Computed values

Ge7Sb (R3m); DFT (LDA) (remark: doubtful: the cell and its end members may not have kept one structure); enthalpy of mixing ΔH_mix with respect to pure R3̄m antimony and R3̄m germanium: 45.28 meV atom⁻¹